Calculated properties

crystal; system; method; remark; result
otherwise hydrogen-terminated Si(110) surface; reaction SiH2Cl2(g) → SiHCl2* + H* (dissociative adsorption) at two top atoms that surface each other across a trough (bare Si and bare Si), surface cell area 1.25 nm²; rev-vdW-DF2//r²SCAN+rVV10; not checked against measurements; "adsorption energy before reaction (negative if bound) -0.27 eV; reaction energy (from the separated reactants to the product) -2.34 eV"
NH2/NH-terminated β-Si3N4(0001) (6.0 NH2 nm⁻², 6.0 NH nm⁻²); "reaction N-Hf(NEtMe)3* + NH3 → N-Hf(NH2)(NEtMe)2* + HNEtMe (co-reactant's ligand exchange; following N-H* + Hf(NEtMe)4 → N-Hf(NEtMe)3* + HNEtMe; the grafted Hf is bonded to one NH and one NH2 of the surface), surface cell area 1.50 nm²"; r²SCAN+rVV10; not checked against measurements; "adsorption energy before reaction (negative if bound) -0.70 eV; reaction energy (from the separated reactants to the separated products) 0.11 eV; reaction energy (from the separated reactants to the separated products, at the best site found) -0.13 eV; reaction energy (from the separated reactants to the adsorbed products, before desorption) -0.03 eV; desorption energy of the gaseous product 0.14 eV"
α-cristobalite SiO2(101) with 4.9 Q3 silanols per nm²; etch step (*O)3Si(OH) + HCl(g) → (*O)3SiCl + H2O(g) (HCl replacing OH), surface unit cell of 1.63 nm²; r²SCAN+rVV10; not checked against measurements; "adsorption energy before reaction (negative if bound) -0.44 eV; reaction energy (from the separated reactants to the separated products) 0.30 eV; reaction energy (from the separated reactants to the separated products, at the best site found) 0.20 eV; reaction energy (from the separated reactants to the adsorbed products, before desorption) -0.09 eV; desorption energy of the gaseous product 0.39 eV"
Ge(110) surface covered with adsorbed hydrogen; "reaction PH3(g) + H* → PH2* + H2(g) (exchange with a surface group; the two bonds swap partners) at a surface Ge atom, surface cell area 1.36 nm²"; r²SCAN+rVV10; not checked against measurements; "adsorption energy before reaction (negative if bound) -0.15 eV; reaction energy (from the separated reactants to the separated products) -0.30 eV; reaction energy (from the separated reactants to the adsorbed products, before desorption) -0.33 eV; desorption energy of the gaseous product 0.03 eV"
clean AlN(10-10); "reaction N2H4(g) → N2H3* + H* (dissociative adsorption; N2H3 goes to the Al atom and H to the N atom) at two bonded surface atoms (bare Al and bare N), 1.23 nm² cell"; RPBE//r²SCAN+rVV10; not checked against measurements; "adsorption energy before reaction (negative if bound) -1.80 eV; reaction energy (from the separated reactants to the product) -2.78 eV"
HfO2(-111) (monoclinic, chlorinated surface, 9.2 Cl/nm²); ligand transfer Cl* + Hacac → acac* + HCl, which hands acac to a top Hf atom (originally bonded to 4 O and 3 Cl), surface unit cell of 1.31 nm²; ωB97M-V//r²SCAN+rVV10; "not checked against measurements; includes the strain of a crowded layer"; adsorption energy before reaction (negative if bound) -0.63 eV
otherwise H-passivated Si(001)-2×1 surface; reaction Si3H8(g) → SiH(SiH3)2* + H* (dissociative adsorption) at the two atoms of one dimer (bare Ge and bare Ge), surface cell area 2.36 nm²; rev-vdW-DF2//r²SCAN+rVV10; not checked against measurements; "adsorption energy before reaction (negative if bound) -0.51 eV; reaction energy (from the separated reactants to the product) -1.81 eV"
GaAs(100)-(2×2), ending in As dimers with one H each; etch step *AsH + HBr(g) → Br (on 2 Ga) + *AsH-H (HBr splitting its H-Br bond), 1.28 nm² cell; HSE06-D3(BJ)//r²SCAN+rVV10; not checked against measurements; "adsorption energy before reaction (negative if bound) -0.46 eV; reaction energy (from the separated reactants to the product) -0.84 eV"